Computed values

Within r2SCAN+rVV10, C14H18N2OS in P-1 is found to have a hole mass (at 2° from [1−10]) of 4.0 m_e, a hole mass (at 16° from [01−1]) of 7.2 m_e and a hole mass (at 9° from [111]) of 34 m_e.
Within r2SCAN+rVV10, C6H16O4SSn in P-1 is found to have a hole mass (at 18° from b) of 3.9 m_e, a hole mass (at 24° from the normal to the bc plane) of 6.3 m_e and a hole mass (at 17° from the normal to the ab plane) of 7.3 m_e.
PuLaNa2Se4 in P2/m was studied in r2SCAN+rVV10, where its hole mass (along b) equals 37 m_e and its hole mass (along c) equals 42 m_e.
Within r2SCAN+U, TlVS2O8 in P-3 is found to have a hole mass (in the ab plane) of 3.9 m_e.